Computed values

According to DFT-r2SCAN, a dilute Mg solute in PtGe2 (Pnnm) has a heat of solution of magnesium on the germanium sublattice of 0.15 eV, an E_sol(Mg_Ge) at the solubility limit of 1.21 eV, a change in supercell volume on replacing one germanium atom with magnesium of 5.0 Å^3 and an Eb(Mg_Ge–vacancy) of 0.96 eV.